Calculated properties

Formula  Method  Interface energy [J/m²]
film of Ta2C on InP(110)  r2SCAN  1.05